Computed values

compound  symmetry  case  functional  remark  result
Be-doped wurtzite ZnO with Be on 25% of cation sites  -  stress-free, single Zn36Be12O48 special quasirandom structure, lowest-barrier path found without constraints for polarization reversal in 48 formula units  HSE06 on r²SCAN+rVV10 geometries  not checked against measurements  switching barrier 38.3 meV per formula unit
wurtzite AlN  P63mc  vacancy of Al, charge -2, spin 1/2, about Cs symmetry, nucleus: Al with 4 N at 1.88 to 1.90 Å, 4.62 Å from the atom with the most spin, mean of 2 alike  r²SCAN on HSE06 geometries  the isotropic part lacks core polarization  isotropic ²⁷Al hyperfine coupling a 0.99 MHz; axial ²⁷Al hyperfine coupling b (A∥ = a + 2b) 1.14 MHz